DFT results

* Hf2InSi2 (No. 71), same cell size and shape as Hf2AlSi2: r²SCAN near-Fermi-level density of states (DOS, window half-width ≈ 0.2 eV) 0.350 states/eV per atom
* Pd4Ag5 (C2/m), +1.5% biaxial strain in the (001) plane: PET-MAD-S 1.6 (machine-learned potential) volume 16.4 Å³ per atom